Calculated properties

| compound | space group | system | theory | direction-averaged hole mass m<sub>h</sub> (harmonic mean) [m0] | total energy per atom referenced to zero strain [meV atom⁻¹] | average in-plane stress (σ<sub>xx</sub> + σ<sub>yy</sub>)/2 (tensile > 0) [GPa] |
|---|---|---|---|---|---|---|
| orthorhombic ZnGeN<sub>2</sub> | Pna2<sub>1</sub> | -2.4% equibiaxial strain in (010) | GGA-PBE | 0.491 | 14.38 | -8.137 |